DFT results

HfZr2TiO8 in Cm, #8, +2.25% uniaxial strain along [100]
functional: GGA-PBE
lattice constant a: 11.45 Å
lattice constant b: 3.949 Å
lattice constant c: 7.879 Å
density: 5.381 g/cm³
mean distance to the nearest neighbour: 2.017 Å
shortest distance from O to its first shell of neighbours: 1.925 Å

Sc5AlN6 in C2/m, +3% biaxial strain in the (001) plane
functional: GGA-PBE
lattice constant a: 14.15 Å
lattice constant b: 3.243 Å
lattice constant c: 6.223 Å
density: 4.019 g/cm³
mean distance to the nearest neighbour: 2.230 Å
shortest distance from Al to its first shell of neighbours: 2.193 Å

CuPt in P4/mmm, at 1.5 GPa
functional: GGA-PBE
lattice constant a: 2.765 Å
lattice constant c: 3.618 Å
density: 15.53 g/cm³
mean distance to the nearest neighbour: 2.663 Å
shortest distance from Pt to its first shell of neighbours: 2.663 Å
longest distance from Pt to its first shell of neighbours: 2.765 Å
expt.: CuPt (hongshiite, R-3m) at ambient pressure: density 15.75 g/cm³

PdZnAl6 in Pmmm, #47, -1% uniaxial strain along [100]
functional: GGA-PBEsol
lattice constant a: 2.832 Å
lattice constant b: 5.617 Å
lattice constant c: 7.736 Å
density: 4.504 g/cm³
mean distance to the nearest neighbour: 2.714 Å
shortest distance from Pd to its first shell of neighbours: 2.679 Å

SrSbNO2 in I4/mcm, #140
functional: GGA-PBEsol
lattice constant a: 5.695 Å
lattice constant c: 8.042 Å
density: 6.504 g/cm³
mean distance to the nearest neighbour: 2.141 Å

Cu3PAs in P-6m2, #187
functional: GGA-PBEsol
lattice constant a: 3.792 Å
lattice constant c: 6.738 Å
density: 5.868 g/cm³
mean distance to the nearest neighbour: 2.247 Å
shortest distance from As to its first shell of neighbours: 2.488 Å
longest distance from As to its first shell of neighbours: 2.488 Å

LaNi2Sn2 in I4/mmm, at 8 GPa
functional: r²SCAN
lattice constant a: 4.368 Å
lattice constant c: 10.17 Å
density: 8.449 g/cm³
mean distance to the nearest neighbour: 2.642 Å
shortest distance from Sn to its first shell of neighbours: 2.464 Å
longest distance from Sn to its first shell of neighbours: 2.464 Å
expt.: LaNi2Sn2 (CeAl2Ga2 type, I4/mmm) at ambient pressure: a = 4.461, c = 10.19 Å

SnSiGe2 in P63mc, +1.6% biaxial strain in the (0001) plane
functional: GGA-PBEsol
lattice constant a: 4.189 Å
lattice constant c: 13.47 Å
density: 4.738 g/cm³
mean distance to the nearest neighbour: 2.496 Å
shortest distance from Ge to its first shell of neighbours: 2.433 Å
longest distance from Ge to its first shell of neighbours: 2.640 Å

Mg2InGa3O8 in R-3m, #166, +1.6% biaxial strain in the (0001) plane
functional: GGA-PBEsol
lattice constant a: 6.071 Å
lattice constant c: 14.85 Å
density: 5.262 g/cm³
mean distance to the nearest neighbour: 2.021 Å
shortest distance from Ga to its first shell of neighbours: 2.015 Å
longest distance from Ga to its first shell of neighbours: 2.067 Å

Nb3MoCo12 in P4/mmm
functional: GGA-PBE
lattice constant a: 7.238 Å
lattice constant c: 3.615 Å
density: 9.486 g/cm³
mean distance to the nearest neighbour: 2.533 Å

Ca4PdO6 in R-3c, #167, -3.6% biaxial strain in the (0001) plane
functional: r²SCAN
lattice constant a: 8.964 Å
lattice constant c: 11.49 Å
density: 4.521 g/cm³
mean distance to the nearest neighbour: 2.142 Å
shortest distance from Pd to its first shell of neighbours: 2.008 Å
longest distance from Pd to its first shell of neighbours: 2.008 Å

BaSrHf2O6 in P4/mmm, #123
functional: r²SCAN
lattice constant a: 4.134 Å
lattice constant c: 8.268 Å
density: 7.965 g/cm³
mean distance to the nearest neighbour: 2.229 Å
shortest distance from Hf to its first shell of neighbours: 2.040 Å
longest distance from Hf to its first shell of neighbours: 2.094 Å